Task: estimate the PBE+D3(BJ) result for In substituting for Mo (next to 6 Se) in W2Mo2Se7Te in P3m1 (1 in 6) (remark: doubtful: the moment doesn't fit the electron count, so bands are partly filled on this k-mesh).
Answer: net spin moment of the cell 0.706 μB and largest spin moment on one atom 0.192 μB

Task: estimate the PBE result for a neutral Ge vacancy in Ge2SiN4 in I-42d (28-atom cell).
Answer: net spin moment of the cell 4 μB and largest spin moment on one atom 0.463 μB

Task: estimate the PBEsol result for the neutral In self-interstitial in ScInNb2O8 (scandium indium niobium oxide) in P2 (24-atom supercell) (remark: doubtful).
Answer: net spin moment of the cell 1 μB and largest spin moment on one atom 0.308 μB

Task: estimate the r2SCAN result for a substitutional W impurity at the Ta site in Al2TaNbO8 (aluminum tantalum niobium oxide) in Pnc2 (1 of 4 replaced).
Answer: net spin moment of the cell 1 μB

Task: estimate the mBJ result for a neutral Mg antisite on the Al site in MgCdAl4O8 (magnesium cadmium aluminum oxide) in F-43m (28-atom supercell).
Answer: net spin moment of the cell 1 μB and largest spin moment on one atom 0.259 μB

Task: estimate the HSEsol result for a neutral Se monovacancy (site 3 of 5) in Pb5Sn3Se8 (lead tin selenide) in P2/m (32-atom supercell) (remark: doubtful).
Answer: net spin moment of the cell 0.000 μB

Q: What does SCAN give for a neutral Al vacancy (site 2 of 2) in Sc3InAl2N6 in C2 (36-atom cell) (remark: doubtful: the moment doesn't fit the electron count, so bands are partly filled on this k-mesh)?
A: The net spin moment of the cell is 2.745 μB and the largest spin moment on one atom is 0.309 μB.

Q: What does WC give for a substitutional Fe impurity at the Ge site (site 2 of 2) in SnGe2N4 in Cc (12.5% Fe-doped)?
A: The net spin moment of the cell is 4 μB and the largest spin moment on one atom is 3.438 μB.

Task: estimate the r2SCAN result for a neutral Sn monovacancy in ordered Sn0.125Si0.875 in P-43m (32-atom supercell).
Answer: net spin moment of the cell 2 μB and largest spin moment on one atom 0.146 μB

Q: What does LDA give for a neutral F interstitial in beta-Ge3N4 in P63/m (28-atom cell) (remark: doubtful)?
A: The net spin moment of the cell is 0.000 μB and the largest spin moment on one atom is 0.000 μB.

Q: What does WC give for a neutral Zn monovacancy in a sheet of ZnGeCl6 (32-atom supercell)?
A: The net spin moment of the cell is 2 μB and the largest spin moment on one atom is 0.248 μB.

Task: estimate the PBE result for a neutral Ag monovacancy (site 1 of 2) in SrAg4CdO4 (strontium silver cadmium oxide) in C2 (30-atom supercell) (remark: doubtful: the moment doesn't fit the electron count, so bands are partly filled on this k-mesh).
Answer: net spin moment of the cell 0.830 μB and largest spin moment on one atom 0.091 μB